DFT results

| Crystal | Symmetry | Case | Method | Minimum Mn–C interatomic distance in charge state +3 [Å] | Mn dopant offset from the lattice site at q = +3 [Å] | Minimum Mn–C interatomic distance in charge state +2 [Å] | Mn dopant offset from the lattice site at q = +2 [Å] | Minimum Mn–Si interatomic distance in charge state +1 [Å] | Mn dopant offset from the lattice site at q = +1 [Å] |
|---|---|---|---|---|---|---|---|---|---|
| 4H-silicon carbide | P63mc | manganese atom occupying a carbon lattice site, on the 2a site with 4 Si neighbours at a mean 1.89 Å | DD-RSH-CAM | 2.14 | 1.19 | 2.10 | 1.41 | 2.20 | 1.07 |